Simulation summary

transition-state theory on rev-vdW-DF2//r2SCAN+rVV10 run on amorphous SiO2 with 4.1 OH/nm², functionalized by O-H* + MoOF4 → O-MoOF3* + HF, H2 adsorbed, A = 1.45 nm², P = 10 Pa (remark: not checked against measurements; one patch of a glass that a learned potential made; the slab has a lower form) finished: log₁₀ of the equilibrium fractional surface coverage of the undissociated molecule at 250 °C, reactions excluded = -6.8